Simulation summary

With PBEsol, we obtain for cubic boron arsenide (space group F-43m) (+1% (001) biaxial strain) a Poisson's ratio from the Hill-averaged bulk and shear moduli of 0.141, a polycrystalline longitudinal elastic wave velocity v_l of 7.634 km s⁻¹, a polycrystalline shear wave velocity of 4.934 km s⁻¹ and a θ_D from the mean sound velocity of 671.2 K. Experimentally, unstrained BAs (cubic, F-43m) has a Poisson's ratio of 0.22. Experimentally, unstrained BAs (zincblende, F-43m) has a Debye temperature of 800 K.